Simulation summary

r2SCAN, of the electrons alone, at long wavelengths predicts that LuCs2F5 in Imm2 has a refraction index of 1.524 and an optical anisotropy Δn of 0.013. r2SCAN, of the electrons alone, at long wavelengths gives Sn3SeS2 in P21/c a refraction index of 3.438 and an optical anisotropy Δn of 0.195.